{"formula": "CSiO4", "sg": "P321, No. 150", "xc": "PBEsol", "direction-averaged hole mass m_h (harmonic mean) [m0]": 1.635}
{"formula": "Cd3SSe2", "sg": "Immm, No. 71", "xc": "PBE", "average volume per atom [Å³ per atom]": 22.6}
{"formula": "CuSn2ZnO4", "sg": "P4mm, No. 99", "xc": "rev-vdW-DF2", "average volume per atom [Å³ per atom]": 16.6}
{"formula": "Mn3IrAl3Sn", "sg": "P-6m2, No. 187", "case": "under biaxial strain of -2.4% in the (0001) plane, other dimensions fixed", "xc": "PBE", "net spin moment [μ_B/atom]": 0.65}
{"formula": "YSc2In2N5", "sg": "P-1, No. 2", "xc": "PBEsol", "ρ [g/cm3]": 6.426, "average nearest-neighbor distance [Å]": 2.261, "unit-cell parameter a [Å]": 5.617, "lattice parameter b [Å]": 6.590, "cell length c [Å]": 7.321}
{"formula": "ordered Hf0.5Ti0.5O2", "sg": "P-4m2, No. 115", "xc": "HSE03", "calculated direct band gap [eV]": 3.745}
{"formula": "ordered PbHf0.5Ti0.5O3", "sg": "P4mm, No. 99", "case": "relaxed from P4mm", "xc": "PBE", "average volume per atom [Å³ per atom]": 13.9}
{"formula": "Ta3N5", "sg": "Cmcm, No. 63", "case": "-1% (001) biaxial strain", "xc": "PBEsol", "longest center-to-vertex distance in the N coordination polyhedron [Å]": 2.233, "perpendicular strain ε_⊥ along the (001) normal [%]": 0.806}